Calculations on Ga0.8125In0.1875P/GaP, (001) orientation, at the in-plane lattice constant of GaP with HSE06+SOC yield a CBM of GaP relative to Ga0.8125In0.1875P of 0.053 eV, a VBM of Ga0.8125In0.1875P relative to GaP of 0.091 eV, a calculated band gap E_g of Ga0.8125In0.1875P of 2.075 eV and a calculated band gap E_g of GaP of 2.218 eV. With a dielectric-dependent hybrid+SOC, we obtain for LaSc0.5Al0.5O3/SrSn0.5Zr0.5O3, (001) orientation, at the in-plane lattice constant of GdScO3 (remark: this method failed a lab check: barrier for electrons) a CBM of SrSn0.5Zr0.5O3 relative to LaSc0.5Al0.5O3 of -0.089 eV. With HSE06+SOC, we obtain for Mg0.3125Zn0.6875O/ZnO on GaN(10−10) a CBM of ZnO relative to Mg0.3125Zn0.6875O of -0.390 eV, a calculated band gap E_g of Mg0.3125Zn0.6875O of 3.129 eV and a calculated band gap E_g of ZnO of 2.475 eV. Calculations on GaSb0.8125As0.1875/Al0.1875In0.8125As, (001) orientation, at the in-plane lattice constant of InAs0.875P0.125 with HSE06+SOC yield a CBM of Al0.1875In0.8125As relative to GaSb0.8125As0.1875 of -0.446 eV, a VBM of GaSb0.8125As0.1875 relative to Al0.1875In0.8125As of 0.603 eV, a calculated band gap E_g of GaSb0.8125As0.1875 of 0.474 eV and a calculated band gap E_g of Al0.1875In0.8125As of 0.631 eV. With HSE06+SOC, we obtain for Ga0.875In0.125Sb/GaSb, (001) orientation, at the in-plane lattice constant of InAs0.625Sb0.375 a CBM of GaSb relative to Ga0.875In0.125Sb of 0.073 eV, a VBM of Ga0.875In0.125Sb relative to GaSb of -0.030 eV, a calculated band gap E_g of Ga0.875In0.125Sb of 0.226 eV and a calculated band gap E_g of GaSb of 0.268 eV. Calculations on In0.375Al0.375Ga0.25As/GaSb0.375As0.625, (001) orientation, at the in-plane lattice constant of GaAs0.9375Sb0.0625 with HSE06+SOC yield a CBM of GaSb0.375As0.625 relative to In0.375Al0.375Ga0.25As of 0.065 eV, a VBM of In0.375Al0.375Ga0.25As relative to GaSb0.375As0.625 of -0.590 eV, a calculated band gap E_g of In0.375Al0.375Ga0.25As of 1.367 eV and a calculated band gap E_g of GaSb0.375As0.625 of 0.843 eV. Calculations on Al0.375Ga0.625P0.625Sb0.375/MgSe0.375S0.625, (110) orientation, at the in-plane lattice constant of AlAs with HSE06+SOC (remark: this method failed a lab check: barrier for electrons) yield a CBM of MgSe0.375S0.625 relative to Al0.375Ga0.625P0.625Sb0.375 of 0.147 eV. Calculations on LaScO3/YScO3, (001) orientation, at the in-plane lattice constant of SrSnO3 with a dielectric-dependent hybrid+SOC (remark: this method failed a lab check: barrier for electrons) yield a CBM of YScO3 relative to LaScO3 of 0.237 eV. Calculations on Hg0.5Cd0.3125Mg0.1875Te/Cd0.5625Mg0.4375S0.125Te0.875, (001) orientation, at the in-plane lattice constant of Cd0.8125Mg0.1875Te with HSE06+SOC yield a CBM of Cd0.5625Mg0.4375S0.125Te0.875 relative to Hg0.5Cd0.3125Mg0.1875Te of 0.638 eV, a VBM of Hg0.5Cd0.3125Mg0.1875Te relative to Cd0.5625Mg0.4375S0.125Te0.875 of 0.389 eV, a calculated band gap E_g of Hg0.5Cd0.3125Mg0.1875Te of 0.715 eV and a calculated band gap E_g of Cd0.5625Mg0.4375S0.125Te0.875 of 1.742 eV. Calculations on KTa0.5Nb0.5O3/SrSnO3 on SrSnO3(001) with a dielectric-dependent hybrid+SOC (remark: this method failed a lab check: barrier for electrons) yield a CBM of SrSnO3 relative to KTa0.5Nb0.5O3 of 0.458 eV. With HSE06+SOC, we obtain for MgS0.5Se0.5/Hg0.25Zn0.75Se on GaAs(001) a CBM of Hg0.25Zn0.75Se relative to MgS0.5Se0.5 of -1.112 eV, a VBM of MgS0.5Se0.5 relative to Hg0.25Zn0.75Se of -1.233 eV, a calculated band gap E_g of MgS0.5Se0.5 of 3.804 eV and a calculated band gap E_g of Hg0.25Zn0.75Se of 1.459 eV. With HSE06+SOC, we obtain for AlAs0.6875Sb0.3125/In0.1875Al0.8125As on GaAs(001) a CBM of In0.1875Al0.8125As relative to AlAs0.6875Sb0.3125 of 0.099 eV, a VBM of AlAs0.6875Sb0.3125 relative to In0.1875Al0.8125As of 0.459 eV, a calculated band gap E_g of AlAs0.6875Sb0.3125 of 1.289 eV and a calculated band gap E_g of In0.1875Al0.8125As of 1.848 eV.